Compound & Symmetry & System & Theory & Result \\
\hline
A15 triniobium tin & Pm-3n & Nb-site Sr, 1 in 24 & PBEsol & average DOS within approximately ±0.4 eV of the Fermi level 1.064 states/eV per atom \\
Sr2PtZn3Ge4 & P-4m2 & neutral Pt-on-Ge antisite (site 1 of 3), 30-atom cell & PBEsol & average DOS within approximately ±0.4 eV of the Fermi level 0.372 states/eV per atom \\
La5YIn6 & Immm & - & PBEsol & average DOS within approximately ±0.4 eV of the Fermi level 0.719 states/eV per atom; isotropic shear modulus μ (Hill approximation) 22.51 GPa; Hill Young's modulus EH 59.51 GPa; polycrystalline Poisson's ratio ν (Hill average) 0.322; isotropic aggregate VP 3.480 km s⁻¹; aggregate shear-wave velocity VS 1.783 km s⁻¹ \\
Y3CoAl3Si2 & P31m & neutral Co-on-Si antisite, 27-atom cell & mBEEF & average DOS within approximately ±0.4 eV of the Fermi level 0.386 states/eV per atom \\